{"compound": "orthorhombic Cs₄ZnSnSb₂Te₂", "space_group": "Pccm", "method": "hybrid DFT (HSE06)", "net spin moment [Bohr magnetons per atom]": 0.00}
{"compound": "rhombohedral Zn₃V₂O₈", "space_group": "R-3m", "method": "DFT (r2SCAN)", "net spin moment [Bohr magnetons per atom]": 0.00}
{"compound": "hexagonal HoScB₄", "space_group": "P6/mmm", "method": "DFT (r2SCAN)", "remark": "4f moments left out", "net spin moment [Bohr magnetons per atom]": 0.00}
{"compound": "BaCu2O4", "space_group": "P4/mnc", "method": "r²SCAN+U", "net spin moment [Bohr magnetons per atom]": 0.00}
{"compound": "monoclinic MgNiP₂O₇", "space_group": "Cc", "method": "r²SCAN+U", "remark": "the magnetic order is undecided", "net spin moment [Bohr magnetons per atom]": 0.18}
{"compound": "monoclinic Ir₃Ge₂Te", "space_group": "P2₁/m", "method": "r²SCAN+rVV10", "net spin moment [Bohr magnetons per atom]": 0.00}
{"compound": "monoclinic LaB₃O₆", "space_group": "C2/c", "method": "DFT (r2SCAN)", "net spin moment [Bohr magnetons per atom]": 0.00}
{"compound": "monoclinic LiCuGe₂Te₃", "space_group": "Cm", "method": "hybrid DFT (HSE06)", "net spin moment [Bohr magnetons per atom]": 0.00}
{"compound": "orthorhombic AcOI", "space_group": "Imm2", "method": "r²SCAN+rVV10", "net spin moment [Bohr magnetons per atom]": 0.00}
{"compound": "orthorhombic Sr₂LaCu₃O₇", "space_group": "Pmmm", "method": "DFT (r2SCAN)", "net spin moment [Bohr magnetons per atom]": 0.00}
{"compound": "tetragonal Ca₄In₂N", "space_group": "I4₁/amd", "method": "DFT (PBEsol)", "net spin moment [Bohr magnetons per atom]": 0.00}
{"compound": "CsNaSn2Sb2", "space_group": "R3m", "method": "r²SCAN+rVV10", "net spin moment [Bohr magnetons per atom]": 0.00}